{"formula": "rock-salt InN", "sg": "Fm-3m", "case": "+0.8% biaxial strain in the (001) plane", "xc": "DFT-PBEsol", "E_strain [meV per atom]": 1.270, "avg. in-plane stress (+ = tension) [GPa]": 2.202}